Calculated properties

potassium manganese protactinium selenide (K3Mn2PaSe6) (No. 12) by r²SCAN+rVV10 -> calculated electronic band gap 1.39 eV
C5H5CoN2S2 (No. 14) by hybrid DFT (HSE06) -> calculated electronic band gap 2.86 eV